formula  symmetry  method  calculated E_g [eV]
Ca2SnBr6  R-3m  HSE06  3.03